Calculated properties

K2Zn3SiP4 (Ibam) by HSE → formation enthalpy -0.5 eV per atom
SmTiNi intermetallic (P4/nmm) by r²SCAN → formation enthalpy -0.3 eV per atom
KPbVO4 (potassium lead vanadium oxide) (Pnma) by r²SCAN → formation enthalpy -2.2 eV per atom
SrCuScTe3 (strontium copper scandium telluride) (Cmcm) by r²SCAN → formation enthalpy -1.3 eV per atom
HfZr3O8 (P-1) by r²SCAN → formation enthalpy -3.8 eV per atom
Ti3O2 (titanium oxide) (R-3c) by r²SCAN → formation enthalpy -2.3 eV per atom
CuMnO3 (copper manganese oxide) (P-1) by r²SCAN → formation enthalpy -1.5 eV per atom
Zr8C3N2 (C2/m) by r²SCAN → formation enthalpy -1.1 eV per atom